Computed values

formula	space group	system	method	remark	result
NaCl-type hafnium carbide	-	Hf-site Pt (PtHf), 1 out of 16	GGA-PBEsol	-	substitution energy E_sub 5.07 eV
ordered In0.2Al0.8Sb (100)	I-4, tetragonal	4.9 Å thick	r²SCAN	doubtful: so small a gap may close between the k-points	theoretical energy gap 0.10 eV
RuCu3Zn4	P4/mmm, tetragonal	neutral vacant Zn site (VZn), 32-atom supercell	GGA-PBEsol	-	DOS within ~0.4 eV of E_F 0.370 states/eV per atom
MnIr2Al4 (0001)	R-3m, rhombohedral	6.7 Å thick	PBEsol+SOC	doubtful	magnetization M 0.44 μB per atom
Ag3As2O8	P-1	-	r²SCAN	-	DOS within ~0.4 eV of E_F 0.315 states/eV per atom
TiSe2 (titanium diselenide)	-	thin film exposing the (001) face, slab thickness of about 8 Å	AM05	-	theoretical energy gap 0.00 eV
Sr3Pd2Al9	Immm	Sn substituting for Al (4-fold site), 5.56% Sn	GGA-PBEsol	-	DOS within ~0.4 eV of E_F 0.409 states/eV per atom
BaLaCuS3 (010)	P2_1/m, monoclinic	4.1 Å thick	HSE12s	-	theoretical minimum vertical band gap 2.795 eV
Zr4MnRh3	P4/mmm, tetragonal	-	HSE	doubtful: it includes the strain energy of another functional's geometry	formation energy -0.59 eV atom⁻¹
CoPdO3	R-3, rhombohedral	neutral vacant O site (VO), 40-atom supercell	HSE	-	DOS within ~0.4 eV of E_F 0.422 states/eV per atom
CuCo3Al2	P4/mmm, tetragonal	-	PBEsol+SOC	-	magnetization M 0.15 μB per atom
FeTi2Si2	P4/mbm	(100) surface, 9.0 Å film	GGA-PBEsol	-	DOS within ~0.2 eV of E_F 0.673 states/eV per atom; spin polarisation of the electronic states near the Fermi level -9.31 %; highest spin moment of any atom 1.106 μB
Ta4VMo	P4/mmm, tetragonal	-	PET-MAD-S 1.6 (machine-learned potential)	-	isotropic shear modulus μ (Hill approximation) 64.89 GPa; Young's modulus (Voigt–Reuss–Hill average) 171.4 GPa; stiffness matrix element C11 249.2 GPa; stiffness matrix element C12 117.0 GPa; stiffness matrix element C13 116.0 GPa; stiffness matrix element C33 240.9 GPa
As2Te3 (arsenic telluride)	P-1, triclinic	As-site P (PAs) (3-fold site), 1 out of 20	MS1	doubtful: it includes the strain energy of another functional's geometry	substitution energy E_sub 0.47 eV
Mg4CuO5 (110)	I4/mmm, tetragonal	8.4 Å thick	r2SCAN+D4	-	DOS within ~0.2 eV of E_F 0.095 states/eV per atom; spin polarisation of the electronic states near the Fermi level -99.93 %; highest spin moment of any atom 0.754 μB
CdIn4Sb4S	Cm, monoclinic	Sb-site Ge (GeSb) (site 4 of 4), 1 out of 12	GGA-PBEsol	-	substitution energy E_sub 0.90 eV